hybrid DFT (HSE06) gives a substitutional F impurity at the O site complexed with a substitutional Sr impurity at the Hf site (F_O–Sr_Hf) in monoclinic HfO2 (charge 0, spin 1/2, on the O site with 3 Hf at a mean 2.08 Å, about C1 symmetry, nucleus: O with 2 Hf at 2.03 to 2.10 Å, 1 O at 2.09 Å and 1 Sr at 2.37 Å, with the most spin) (remark: this charge is never the stable one) a net p spin on the atom (in its PAW sphere) of 0.481 electrons.